DFT results

At the DFT-r2SCAN level, an In atom (bonded to 6 O; to 5 O without the defect; 2.91 Å from the defect) at interstitial H (charge -1; as a hydroxyl; nearest metals Zn at 2.1 Å, Ga at 2.4 Å, In at 2.5 Å, Zn at 2.6 Å and Zn at 2.7 Å) in a-InGaZnO₄ (remark: such values missed their lab check, which had only other elements; a learned potential made the glass; metals trap two of the electrons, and in HSE06 such forms are almost never as stable as charge +1; includes a lasting rearrangement of the glass) shows a quadrupole coupling constant C_Q of ¹¹⁵In of 193 MHz and an electric field gradient asymmetry parameter of 0.73.